Computed values

* the reaction Ti(HI)(NH)I2* → Ti(NH)I2* + HI* on N/Ti-terminated TiN(100): rev-vdW-DF2 Ti-I distance in the transition state (breaking bond) 3.89 Å, magnitude of the transition state's imaginary frequency (rigid slab) 16 cm-1, net Bader charge on the adsorbate in the transition state -0.47 e, zero-point correction to the forward barrier 0.00 eV